Computed values

With HSE06, we obtain for Al5As3P2 (R3m) a V/N of 21.9 Å³ per atom.